formula  case  theory  remark  energy change of the overall reaction per etched atom [eV]
fluorinated In₂O₃(111) surface of the bixbyite phase at a F coverage of 3.4 nm⁻²  reaction In* + 3 F* + 2 SiBr4(g) → In vacancy + InFBr2(g) + 2 SiFBr3(g) at a top In atom (originally bonded to 3 O and 3 F), surface unit cell of 1.78 nm²  ωB97M-V//r²SCAN+rVV10  r2SCAN+rVV10 missed its lab check on which materials etch  3.86
amorphous HfO2 with 6.7 F per nm²  reaction Hf* + 4 F* + 2 CH4(g) → Hf vacancy + HfF2(CH3)2(g) + 2 HF(g) at a top Hf atom (originally bonded to 5 F and 1 O), 1.19 nm² cell  r²SCAN+rVV10  this method missed its lab check on which materials etch; one patch of a glass that a learned potential made; the surface is metastable, as it has a lower form  9.02